Computed values

When AgAuTa2Zr2 [P4mm] is calculated with SOGGA11, the average volume per atom is 19.6 Å^3/atom.